{"compound": "Al3Li5Si2P2", "space_group": "I-4m2, #119", "method": "HSE", "theoretical E_g^dir [eV]": 1.03, "theoretical density [g/cm^3]": 1.95, "E_hull (compound itself excluded from the hull) [meV atom⁻¹]": 9}
{"compound": "CeCl2F2", "space_group": "I4/mmm", "method": "HSE", "theoretical E_g^dir [eV]": 2.99}
{"compound": "ZnNa2GeSe4", "space_group": "I-4, #82", "method": "HSE", "theoretical E_g^dir [eV]": 2.64}
{"compound": "BC6N", "space_group": "P2221, #17", "method": "HSE", "theoretical E_g^dir [eV]": 4.39}
{"compound": "ZnHgCl4", "space_group": "P-42c, #112", "method": "HSE06+D3", "theoretical E_g^dir [eV]": 3.86, "theoretical density [g/cm^3]": 4.23, "E_hull (compound itself excluded from the hull) [meV atom⁻¹]": 36}
{"compound": "RbNaSeO3", "space_group": "P-3m1", "method": "HSE", "theoretical E_g^dir [eV]": 5.85}
{"compound": "TiNF", "space_group": "P4/nmm, #129", "method": "HSE", "theoretical E_g^dir [eV]": 2.97}
{"compound": "ZnLiI6Br", "space_group": "P1, #1", "method": "HSE", "theoretical E_g^dir [eV]": 1.95}